First-principles data

At the GGA-PBEsol level, TcIr3 in P63/mmc shows a resistivity anisotropy ρ_max/ρ_min of 1.28, a ρ_el-ph (T = 300 K, lowest-resistivity direction) of 9.82 μΩ-cm, a 300 K nanowire resistivity for a square cross section 8 nm on a side of 13.5 μΩ-cm, a Drude scattering time τ at room temperature of 9.0 fs, a plasma frequency (PBEsol) of 6.89 eV and a ρ_ph(77 K) from Ziman's resistivity formula of 1.61 μΩ-cm.

At the GGA-PBEsol level, Sc2Os in I4/mmm, no. 139 shows a resistivity anisotropy ρ_max/ρ_min of 3.67, a ρ_el-ph (T = 300 K, lowest-resistivity direction) of 8.53 μΩ-cm and a 300 K nanowire resistivity for a square cross section 8 nm on a side of 20.5 μΩ-cm.

At the GGA-PBEsol level, Y3MgRu2 in P4/mmm, no. 123 shows a resistivity anisotropy ρ_max/ρ_min of 1.04, a ρ_el-ph (T = 300 K, lowest-resistivity direction) of 16.08 μΩ-cm, a 300 K nanowire resistivity for a square cross section 8 nm on a side of 28.8 μΩ-cm, a Drude scattering time τ at room temperature of 15.2 fs, a plasma frequency (PBEsol) of 4.45 eV and a ρ_ph(77 K) from Ziman's resistivity formula of 2.83 μΩ-cm.

At the GGA-PBEsol level, FeSi-type RhSn shows a resistivity anisotropy ρ_max/ρ_min of 1.00, a ρ_el-ph (T = 300 K, lowest-resistivity direction) of 47.76 μΩ-cm and a 300 K nanowire resistivity for a square cross section 8 nm on a side of 118.9 μΩ-cm.

According to GGA-PBEsol, SrGe2 in P-3m1, no. 164 has a resistivity anisotropy ρ_max/ρ_min of 2.75, a ρ_el-ph (T = 300 K, lowest-resistivity direction) of 37.13 μΩ-cm, a 300 K nanowire resistivity for a square cross section 8 nm on a side of 96.2 μΩ-cm, a Drude scattering time τ at room temperature of 22.6 fs, a plasma frequency (PBEsol) of 2.14 eV and a ρ_ph(77 K) from Ziman's resistivity formula of 8.40 μΩ-cm.

At the GGA-PBEsol level, ThHg3 in P63/mmc, no. 194 shows a resistivity anisotropy ρ_max/ρ_min of 1.07, a ρ_el-ph (T = 300 K, lowest-resistivity direction) of 31.33 μΩ-cm, a 300 K nanowire resistivity for a square cross section 8 nm on a side of 52.7 μΩ-cm, a Drude scattering time τ at room temperature of 9.5 fs, a plasma frequency (PBEsol) of 4.02 eV and a ρ_ph(77 K) from Ziman's resistivity formula of 7.42 μΩ-cm.